Cs2Sn2Ge2O7 [P-3m1] by r²SCAN → EFG Vzz (Ge) 6.54 ×10²¹ V/m², germanium electric field gradient (EFG) asymmetry parameter 0.00, magnitude of e²qQ/h at the Ge site 31.0 MHz, highest zero-field quadrupole resonance frequency of the Ge nuclei 5.16 MHz
SrInGa3 [Cmcm] by r²SCAN → EFG Vzz (Sr) 0.46 ×10²¹ V/m², strontium electric field gradient (EFG) asymmetry parameter 0.62, magnitude of e²qQ/h at the Sr site 3.36 MHz, highest zero-field quadrupole resonance frequency of the Sr nuclei 0.541 MHz, EFG Vzz (In) -14.9 ×10²¹ V/m², indium electric field gradient (EFG) asymmetry parameter 0.28
Sc2AgGa2 [P4/mbm] by r²SCAN → EFG Vzz (Sc) -2.82 ×10²¹ V/m², scandium electric field gradient (EFG) asymmetry parameter 0.23, magnitude of e²qQ/h at the Sc site 15.0 MHz, highest zero-field quadrupole resonance frequency of the Sc nuclei 3.20 MHz, EFG Vzz (Ag) 3.42 ×10²¹ V/m², silver electric field gradient (EFG) asymmetry parameter 0.00
Rb3NaIr2O9 [P63/mmc] by r²SCAN → EFG Vzz (Na) 0.29 ×10²¹ V/m², sodium electric field gradient (EFG) asymmetry parameter 0.00, magnitude of e²qQ/h at the Na site 0.730 MHz, highest zero-field quadrupole resonance frequency of the Na nuclei 0.365 MHz
Y3MgCu3 [Cmcm] by r²SCAN → EFG Vzz (Mg) 1.50 ×10²¹ V/m², magnesium electric field gradient (EFG) asymmetry parameter 0.36, magnitude of e²qQ/h at the Mg site 7.21 MHz, highest zero-field quadrupole resonance frequency of the Mg nuclei 2.11 MHz
K3TlPu2S6 [C2/m] by r²SCAN+rVV10 → EFG Vzz (Tl) 7.01 ×10²¹ V/m², thallium electric field gradient (EFG) asymmetry parameter 0.51
NiRhZnIn [Pmmm] by r²SCAN → EFG Vzz (Ni) 2.83 ×10²¹ V/m², nickel electric field gradient (EFG) asymmetry parameter 0.42, magnitude of e²qQ/h at the Ni site 11.1 MHz, highest zero-field quadrupole resonance frequency of the Ni nuclei 5.70 MHz, EFG Vzz (Rh) 2.74 ×10²¹ V/m², rhodium electric field gradient (EFG) asymmetry parameter 0.78
Zn3SnS2F6 [P-3m1] by r²SCAN → EFG Vzz (Zn) -16.6 ×10²¹ V/m², zinc electric field gradient (EFG) asymmetry parameter 0.11, magnitude of e²qQ/h at the Zn site 48.9 MHz, highest zero-field quadrupole resonance frequency of the Zn nuclei 14.6 MHz, EFG Vzz (Sn) -0.56 ×10²¹ V/m², tin electric field gradient (EFG) asymmetry parameter 0.00
ThAgPO [P4/nmm] by r²SCAN → EFG Vzz (P) 3.73 ×10²¹ V/m², phosphorus electric field gradient (EFG) asymmetry parameter 0.00, EFG Vzz (O) 0.45 ×10²¹ V/m², oxygen electric field gradient (EFG) asymmetry parameter 0.00, magnitude of e²qQ/h at the O site 0.279 MHz, highest zero-field quadrupole resonance frequency of the O nuclei 0.084 MHz
InSnMoO6 [P42nm] by r²SCAN+U → EFG Vzz (Mo) 8.18 ×10²¹ V/m², molybdenum electric field gradient (EFG) asymmetry parameter 0.82, magnitude of e²qQ/h at the Mo site 4.35 MHz, highest zero-field quadrupole resonance frequency of the Mo nuclei 1.18 MHz
C17H15BrO4 [P-1] by r²SCAN+rVV10 → EFG Vzz (Br) 72.7 ×10²¹ V/m², bromine electric field gradient (EFG) asymmetry parameter 0.13, magnitude of e²qQ/h at the Br site 543 MHz, highest zero-field quadrupole resonance frequency of the Br nuclei 272 MHz
Zr5AgSb3 [P6_3/mcm] by r²SCAN → EFG Vzz (Ag) -1.92 ×10²¹ V/m², silver electric field gradient (EFG) asymmetry parameter 0.00, EFG Vzz (Sb) 3.12 ×10²¹ V/m², antimony electric field gradient (EFG) asymmetry parameter 0.27, magnitude of e²qQ/h at the Sb site 41.0 MHz, highest zero-field quadrupole resonance frequency of the Sb nuclei 12.1 MHz